rigid-ion Morse (force field) run on MgZn2O3 in #71 finished: total energy with respect to the Imm2 structure = -102.8 meV atom⁻¹